First-principles data

Crystal	Symmetry	System	Theory	Remark	Result
orthorhombic hafnium oxide (HfO₂)	Pca2₁	interstitial Co atom	HSE06	a lower state may be missing; less sure for a partly filled d or f shell; the host's gap may be too narrow; this method missed its lab check	(3+/2+) thermodynamic transition level above the valence band edge 1.54 eV; (3+/2+) thermodynamic transition level below the conduction band edge 4.53 eV; (2+/+) thermodynamic transition level above the valence band edge 2.80 eV; (2+/+) thermodynamic transition level below the conduction band edge 3.28 eV; (+/0) thermodynamic transition level above the valence band edge 4.38 eV; (+/0) thermodynamic transition level below the conduction band edge 1.69 eV
4H-SiC	P63mc	Ca on Si's site, on the quasi-cubic site of Si, net spin 1 μB at charge -1 and 0 μB at charge -2	HSE06	-	(−/2−) thermodynamic transition level above the valence band edge 1.55 eV; (−/2−) thermodynamic transition level below the conduction band edge 1.59 eV